Computed values

c-[C(CH(CH2)2)CHCC(CH3)(O)CHCH] adsorbed on Ru(10-15) by rev-vdW-DF2 → q_ads (Bader) -1.49 e, ΔΦ (after minus before adsorption) at one adsorbate per 1.69 nm² -0.43 eV, upper end of the adsorbate's harmonic vibrational spectrum 3015 cm⁻¹
reactant complex (RC) of the oxidative addition Mo(C6H6)(CO)2(g) + NH3(g) → MoH(C6H6)(NH2)(CO)2(g), spin-zero state by PBE0-D3(BJ)//ωB97X-D3(BJ) (remark: not checked against measurements) → relative enthalpy at 298 K (vs. separated reactants) -123.2 kJ/mol
isolated neutral La–Au diatomic system, most stable electronic state found by scalar-relativistic r²SCAN → ΔE from the lowest to the next-lowest electronic configuration found at R = 1.1 Å 0.77 eV, ΔE from the lowest to the next-lowest electronic configuration found at R = 1.2 Å 0.96 eV, ΔE from the lowest to the next-lowest electronic configuration found at R = 1.3 Å 0.95 eV, ΔE from the lowest to the next-lowest electronic configuration found at R = 1.4 Å 0.88 eV, ΔE from the lowest to the next-lowest electronic configuration found at R = 1.5 Å 0.69 eV, ΔE from the lowest to the next-lowest electronic configuration found at R = 1.6 Å 0.49 eV
PO* → O* + P* on Ir(211) by rev-vdW-DF2 (remark: not checked against measurements) → reaction energy E_rxn, non-interacting separate adsorbates -0.44 eV